DFT results

K-phase YSiO2N (C2/c), interstitial H, in the growth that favours it most by r²SCAN with HSE06 band edges (remark: By its imaginary polar vibration the perfect crystal would distort at 0 K, and these numbers are for the undistorted form) → formation energy in the +1 charge state with the Fermi level at the valence band maximum -2.08 eV, formation energy in the -1 charge state with the Fermi level at the valence band maximum 5.36 eV
KCdSb (P4/nmm), H(i), defect formation energy minimized over growth conditions by r²SCAN+rVV10 with HSE06 band edges → formation energy in the +1 charge state with the Fermi level at the valence band maximum 1.40 eV, formation energy in the 0 charge state with the Fermi level at the valence band maximum 1.76 eV, formation energy in the -1 charge state with the Fermi level at the valence band maximum 2.21 eV